DFT results

Ge2Rh5Si (Pbam)
functional: r2SCAN
average formation energy E_f for a vacancy set: 0.99 eV

Ba6IrPd2 (Pnnm)
functional: r2SCAN
G: 8 GPa
Young modulus: 21 GPa

LaMg11Zn (C2/m)
functional: r2SCAN
computed energy band gap: 0.00 eV

Ca23MgTi4O32 (Cmmm), (001) surface
functional: r2SCAN
surface formation energy: 0.73 J m⁻²

Ni2GaSbO6 (R3)
functional: r2SCAN
enthalpy of formation: -1.54 eV/atom

Mn2S4Zn(311) slab (Fd-3m)
functional: r2SCAN
surface formation energy: 0.56 J m⁻²

rubidium bisulfide (RbSH) (I4/m)
functional: r2SCAN+rVV10
enthalpy of formation: -0.93 eV/atom
lab value: RbSH (R-3m): formation enthalpy = -62.4 kcal/mol, or -0.902 eV/atom (298 K)

Au3Y (Pmmn)
functional: r2SCAN
net spin moment: 0.00 μ_B/atom